{"compound": "(100)-oriented Si0.5Ge0.5 (2×1 surface reconstruction, termination of 1 Cl/dimer atom)", "system": "recoil ejection of GeCl from the surface, kick along the outward normal to the group GeCl as a whole, which has 1 Ge-Ge and 2 Ge-Si bonds to the surface and whose Ge lies 2.07 Å below the highest atom, 1.22 nm² cell at 0 K, one trajectory after a recoil of 7.664 eV", "method": "r2SCAN molecular dynamics", "kinetic energy of the GeCl along the normal (at 15.04 fs) [eV]": 6.76, "kinetic energy of the GeCl along the normal (at 30.61 fs) [eV]": 4.94, "kinetic energy of the GeCl along the normal (at 48.22 fs) [eV]": 3.38, "kinetic energy of the GeCl along the normal (at 72.8 fs) [eV]": 2.51, "kinetic energy of the GeCl along the normal (at 96.65 fs) [eV]": 1.99, "kinetic energy of the GeCl along the normal (at 124.47 fs) [eV]": 1.52}